DFT results

Calculations on Nb<sub>7</sub>Cu<sub>6</sub> in R-3m with DFT-PBEsol yield a theoretical band gap E<sub>g</sub> of 0.00 eV.
Calculations on trigonal ReVS3Te in No. 156 with DFT-r2SCAN (remark: doubtful: it includes the strain energy of another functional's geometry) yield an E<sub>f</sub> of -0.53 eV/atom.
With DFT (LDA), we obtain for PbSbAsO<sub>6</sub> in P312 (+2% biaxial strain in the (0001) plane) a theoretical band gap E<sub>g</sub> of 1.53 eV.
With HSE06@PBE, we obtain for SnGe<sub>2</sub>O<sub>6</sub> in C222 (on the lattice of SnSi2O6) a theoretical band gap E<sub>g</sub> of 4.60 eV.
Calculations on TiSi<sub>2</sub>O<sub>6</sub> in C222 with DFT-PBEsol yield an a of 5.156 angstrom, a lattice parameter b of 9.434 angstrom, a lattice constant c of 5.826 angstrom, a density of 2.344 g cm⁻³ and a mean nearest-neighbour distance of 1.643 angstrom.
Calculations on In<sub>6</sub>PAs<sub>3</sub>Sb<sub>2</sub> in P3m1 (-2.4% biaxial strain in the (0001) plane) with DFT-PBE yield an atomic volume of 30.0 Å3/atom.
With DFT-PBEsol, we obtain for MgSc<sub>2</sub>SnO<sub>6</sub> in Imm2 a theoretical band gap E<sub>g</sub> of 1.54 eV.
With MACE-MPA-0 (machine-learned potential), we obtain for Ca3ZnO4 in Pm-3m (remark: without LO-TO splitting) a highest optical phonon frequency at Γ of 398 cm^-1.